Computed values

[r²SCAN] Ti8VBi2 (C2/m): sizes of spin moments (with spin-orbit coupling, V) = 0.88 μB